{"formula": "GaAl2InO6", "sg": "R3", "xc": "PBEsol", "crystal density [g/cm³]": 5.654, "mean NN distance [Å]": 1.922, "unit-cell parameter a [Å]": 5.035, "unit-cell parameter c [Å]": 13.43, "average distance between Al and its 6 nearest neighbours [Å]": 1.942, "average distance between In and its 6 nearest neighbours [Å]": 2.172}
{"formula": "Cs3Rb3O2Br2", "sg": "Fmmm", "xc": "PBE", "crystal density [g/cm³]": 3.721, "mean NN distance [Å]": 3.081, "unit-cell parameter a [Å]": 11.16, "b-axis length [Å]": 11.48, "unit-cell parameter c [Å]": 11.79, "average distance between Rb and its 2 nearest neighbours [Å]": 2.798}
{"formula": "hafnium germanate", "sg": "Fmmm", "xc": "PBEsol", "crystal density [g/cm³]": 3.377, "mean NN distance [Å]": 1.797, "unit-cell parameter a [Å]": 5.863, "b-axis length [Å]": 14.07, "unit-cell parameter c [Å]": 15.03, "average distance between Ge and its 4 nearest neighbours [Å]": 1.738}
{"formula": "Nb2WV3C3", "sg": "R3", "xc": "r2SCAN", "crystal density [g/cm³]": 8.454, "mean NN distance [Å]": 2.074, "unit-cell parameter a [Å]": 5.199, "unit-cell parameter c [Å]": 14.06, "average distance between Nb and its 3 nearest neighbours [Å]": 2.181, "average distance between W and its 3 nearest neighbours [Å]": 2.121}
{"formula": "AlInGa4N6", "sg": "Cm", "xc": "PBE", "crystal density [g/cm³]": 5.722, "mean NN distance [Å]": 1.954, "unit-cell parameter a [Å]": 5.652, "b-axis length [Å]": 9.785, "unit-cell parameter c [Å]": 5.297, "angle between the a and c axes of the conventional cell [deg]": 90.06}
{"formula": "ordered Si2.5Ge0.5N4", "sg": "Pm", "xc": "PBE", "crystal density [g/cm³]": 3.517, "mean NN distance [Å]": 1.751, "unit-cell parameter a [Å]": 7.723, "b-axis length [Å]": 2.957, "unit-cell parameter c [Å]": 7.746, "angle between the a and c axes of the conventional cell [deg]": 119.8}
{"formula": "γ-silicon nitride", "xc": "PBEsol", "crystal density [g/cm³]": 3.979, "mean NN distance [Å]": 1.811, "unit-cell parameter a [Å]": 7.766, "average distance between Si and its 4 nearest neighbours [Å]": 1.851, "experiment": "density 4 g/cm³ (γ), a = 7.8 Å (γ, powder, X-ray diffraction)"}
{"formula": "Pb3ZrHfSnO9", "sg": "Cm", "xc": "PBEsol", "crystal density [g/cm³]": 9.013, "mean NN distance [Å]": 2.109, "unit-cell parameter a [Å]": 10.22, "b-axis length [Å]": 5.822, "unit-cell parameter c [Å]": 7.147, "angle between the a and c axes of the conventional cell [deg]": 90.61}
{"formula": "ordered Sn0.75Si0.25", "sg": "P3m1", "xc": "PBE", "crystal density [g/cm³]": 4.959, "mean NN distance [Å]": 2.699, "unit-cell parameter a [Å]": 4.476, "unit-cell parameter c [Å]": 7.414, "average distance between Si and its 4 nearest neighbours [Å]": 2.691, "average distance between Sn and its 4 nearest neighbours [Å]": 2.779}
{"formula": "Mo3Re", "sg": "Pm-3n", "xc": "PBEsol", "crystal density [g/cm³]": 12.86, "mean NN distance [Å]": 2.556, "unit-cell parameter a [Å]": 4.966, "average distance between Mo and its 14 nearest neighbours [Å]": 2.886, "experiment": "a = 5.018 Å (β-W type, at 22.3 at.% Re)"}
{"formula": "IrPtRh2Ni2Al6", "sg": "I4mm", "xc": "PBE", "crystal density [g/cm³]": 9.075, "mean NN distance [Å]": 2.544, "unit-cell parameter a [Å]": 4.157, "unit-cell parameter c [Å]": 18.48, "average distance between Ir and its 14 nearest neighbours [Å]": 2.796, "average distance between Pt and its 14 nearest neighbours [Å]": 2.806}
{"formula": "ordered Si0.5Ge2.5C", "sg": "P-42m", "xc": "PBE", "crystal density [g/cm³]": 5.004, "mean NN distance [Å]": 2.180, "unit-cell parameter a [Å]": 5.125, "unit-cell parameter c [Å]": 5.246, "average distance between Si and its 4 nearest neighbours [Å]": 2.357, "average distance between C and its 4 nearest neighbours [Å]": 2.117}
{"formula": "ScBS3", "sg": "R-3c", "xc": "PBE", "crystal density [g/cm³]": 2.593, "mean NN distance [Å]": 1.979, "unit-cell parameter a [Å]": 5.975, "unit-cell parameter c [Å]": 18.88, "mean nearest-neighbour distance of S [Å]": 1.821}
{"formula": "MgZnV2F10", "sg": "C2", "xc": "r2SCAN", "crystal density [g/cm³]": 3.664, "mean NN distance [Å]": 1.922, "unit-cell parameter a [Å]": 8.504, "b-axis length [Å]": 6.110, "unit-cell parameter c [Å]": 7.435, "angle between the a and c axes of the conventional cell [deg]": 116.5}
{"formula": "GdCoNi4", "sg": "Cmmm", "xc": "PBEsol", "crystal density [g/cm³]": 9.490, "mean NN distance [Å]": 2.450, "unit-cell parameter a [Å]": 4.883, "b-axis length [Å]": 8.274, "unit-cell parameter c [Å]": 3.906, "average distance between Co and its 6 nearest neighbours [Å]": 2.381}
{"formula": "ordered ZnTe0.75Se0.25", "sg": "P-43m", "xc": "PBEsol", "crystal density [g/cm³]": 5.661, "mean NN distance [Å]": 2.535, "unit-cell parameter a [Å]": 5.964, "average distance between Te and its 4 nearest neighbours [Å]": 2.616, "average distance between Se and its 4 nearest neighbours [Å]": 2.487}
{"formula": "vacancy-ordered double perovskite cesium tin(IV) chloride", "xc": "PBEsol", "crystal density [g/cm³]": 3.575, "mean NN distance [Å]": 2.723, "unit-cell parameter a [Å]": 10.35, "average distance between Cs and its 12 nearest neighbours [Å]": 3.663, "experiment": "a = 10.37 Å (K2PtCl6 type (J1_1))"}
{"formula": "PtAuMg6", "sg": "P-6m2", "xc": "PBE", "crystal density [g/cm³]": 5.978, "mean NN distance [Å]": 2.892, "unit-cell parameter a [Å]": 6.000, "unit-cell parameter c [Å]": 4.792, "average distance between Au and its 12 nearest neighbours [Å]": 2.965, "average distance between Pt and its 12 nearest neighbours [Å]": 2.954}
{"formula": "Ga4P3N", "sg": "P-43m", "xc": "PBEsol", "crystal density [g/cm³]": 4.552, "mean NN distance [Å]": 2.154, "unit-cell parameter a [Å]": 5.202, "average distance between P and its 4 nearest neighbours [Å]": 2.328, "average distance between N and its 4 nearest neighbours [Å]": 2.049}
{"formula": "In4AlGa3S4Se4", "sg": "Pm", "xc": "PBE+D3(BJ)", "crystal density [g/cm³]": 4.679, "mean NN distance [Å]": 2.478, "unit-cell parameter a [Å]": 6.602, "b-axis length [Å]": 3.817, "unit-cell parameter c [Å]": 16.05, "angle between the a and c axes of the conventional cell [deg]": 90.06}
{"formula": "ordered Al0.75In0.25P", "sg": "P-43m", "xc": "PBEsol", "crystal density [g/cm³]": 3.076, "mean NN distance [Å]": 2.395, "unit-cell parameter a [Å]": 5.567, "average distance between Al and its 4 nearest neighbours [Å]": 2.378, "average distance between In and its 4 nearest neighbours [Å]": 2.514}
{"formula": "Be2Cd4ZnHgSe8", "sg": "Cm", "xc": "PBE", "crystal density [g/cm³]": 5.524, "mean NN distance [Å]": 2.443, "unit-cell parameter a [Å]": 13.75, "b-axis length [Å]": 8.275, "unit-cell parameter c [Å]": 9.965, "angle between the a and c axes of the conventional cell [deg]": 133.6}
{"formula": "HfZrSiGeO8", "sg": "I-4", "xc": "PBEsol", "crystal density [g/cm³]": 6.870, "mean NN distance [Å]": 1.788, "unit-cell parameter a [Å]": 4.795, "unit-cell parameter c [Å]": 10.48, "average distance between Ge and its 4 nearest neighbours [Å]": 1.772, "average distance between Si and its 4 nearest neighbours [Å]": 1.666}
{"formula": "ordered Hf0.875Zr0.125Si", "sg": "C2", "xc": "PBE", "crystal density [g/cm³]": 9.463, "mean NN distance [Å]": 2.572, "unit-cell parameter a [Å]": 8.357, "b-axis length [Å]": 9.855, "unit-cell parameter c [Å]": 7.453, "angle between the a and c axes of the conventional cell [deg]": 116.5}